1. methylated amorphous SiO2 with 2.8 Si-CH3/nm² and 1.4 OH/nm² (model of SiOCH), reaction O-H* + Si2H6 → O-SiH2(SiH3)* + H2, at a gas pressure of 10 Pa, in a 1.45 nm² simulation cell: transition-state theory on ωB97M-V//r2SCAN+rVV10 (remark: not checked against measurements; one patch of a glass that a learned potential made; the slab may have a lower form) decadic logarithm of the rate constant for release of the gaseous product from the surface in s⁻¹ at 250 °C 12.8